When FeTaF6 [P4_2/mcm] is calculated with PBE+U, the ΔEf is -2.98 eV per atom. We ran DFT (PBE) on La2V6Co11 [R-3m] and found that its ΔEf is -0.01 eV per atom. We ran PBE+D3 on ordered GaSe0.5S0.5 [P-6m2] (remark: doubtful: it includes the strain energy of another functional's geometry) and found that its ΔEf is -0.69 eV per atom. When NiO2 [P6_3/mmc] is calculated with DFT (LDA), the ΔEf is -0.97 eV per atom. We ran PBE+D4 on Zn2SSe [P3m1] (P3m1 order with 12% unlike pairs) (remark: doubtful: it includes the strain energy of another functional's geometry) and found that its ΔEf is -0.82 eV per atom. In the lab, KCl (Fm-3m) shows a formation enthalpy of -435.9 kJ/mol (sylvite, 298 K). We ran DFT (PBE) on rock salt KCl and found that its ΔEf is -2.00 eV per atom. We ran DFT (r2SCAN) on W3Nb3Al2C4 [P3m1] and found that its ΔEf is -0.28 eV per atom. When PtAg3Sn4 [P2/m] is calculated with DFT (PBE) (remark: doubtful: it includes the strain energy of another functional's geometry), the ΔEf is -0.10 eV per atom.